DFT results

1. missing O atom with F added, near the boundary of amorphous Al2O3 on amorphous InGaZnO4, 1.6 Å from interface 2 on the amorphous InGaZnO4 side: r2SCAN meta-GGA (remark: one site in one model; includes a wider rearrangement of the stack; a lower structure may be missing; not checked against measurements) detachment energy of fluorine as a free atom when the Fermi level lies at the valence band edge of amorphous InGaZnO4 3.47 eV, binding energy of F relative to a free F atom (positive if bound), Fermi level at midgap of amorphous InGaZnO4 4.22 eV, energy released on binding a free F atom, with the Fermi level at the conduction-band minimum of amorphous InGaZnO4 4.98 eV
2. pseudomorphic Nb on monolayer WS2: rev-vdW-DF2 (remark: the same calculation in r2SCAN+rVV10 missed its lab check on wetting) energy per atom to add ML 1, referenced to strain-free bulk metal (negative if wetting) 1.90 eV, energy change per atom on transferring metal from its unstrained bulk to monolayer 2 -0.09 eV, energy change per atom on transferring metal from its unstrained bulk to monolayer 3 0.03 eV, Δγ for the first monolayer, bulk-metal reference 3.50 J m-2
3. clean Co(0001) single-crystal surface, ordered monolayer of the thiol C11H24S (R-SH → RS* + ½ H2, R = undecyl), surface density 5.44 molecules per nm², 2 in each cell: rev-vdW-DF2 number of gauche defects in the chains 0 per cell, mean count of surface attachment bonds 3 per molecule, average S–Co bond length (molecule–surface) 2.32 Å
4. polar orthorhombic (Pca21) ZrO2 with Ca on 3.12% of the cation sites and Nb on 6.25% of the cation sites, unstressed, one Zr29Nb2CaO64 special quasi-random structure, single-domain, long axis labelled 1, positive 3 along the polarization relative to the fluorite parent phase: DFT (PBEsol) (remark: not checked against measurements) second-order elastic constant C11 350 GPa, second-order elastic constant C22 364 GPa, second-order elastic constant C33 353 GPa, second-order elastic constant C23 122 GPa, second-order elastic constant C13 107 GPa, second-order elastic constant C12 139 GPa
5. clean (111) facet of Cu, reaction Co(CO)3(NO) → Co(CO)2(NO)* + CO*, 0.88 nm² of surface per supercell: r²SCAN+rVV10 dTS(Co–C) of the bond cleaved in the reaction 2.17 Å, minimum possible magnitude of the transition state's imaginary frequency 121 cm⁻¹
6. amorphous In-Zn oxide (In:Zn = 1:5), In atom (bonded to 5 O at 2.11 to 2.29 Å), defect-free, quenched sample 2: HSE06 on r²SCAN geometries (remark: such values missed their lab check, which had only other elements; a learned potential made the glass) ¹¹⁵In quadrupolar coupling constant C_Q 170 MHz
7. (2×1) Si(100) with F on every dimer atom, one each, etch step (*Si)SiF3 + F2(g) → *SiF + SiF4(g) (F2 breaking the last Si-Si back bond; once the site has reacted with 2 F2), periodic surface cell, 1.18 nm² in area: r²SCAN+rVV10 (remark: not checked against measurements) reaction energy from the separated reactants to the separated products -7.78 eV
8. reaction Si(OH)3-SiH3 + HF2⁻ (Si-Si cleavage, aqueous, Si cluster model), plus 4 explicit H2O, etchant conc. 1 M, proceeding associatively: ωB97M-V/SMD//B3LYP-D4 (remark: this method missed its lab check) free energy of activation ΔG_act (25 °C, max. rise from reactants or any prior minimum) 49.7 kJ/mol, common logarithm of the transition-state theory (TST) rate per bond per second in 1 molar etchant at 25 °C 4.1, log10 of the bimolecular Eyring rate constant per bond (L mol⁻¹ s⁻¹, 25 °C, dilute limit) 4.1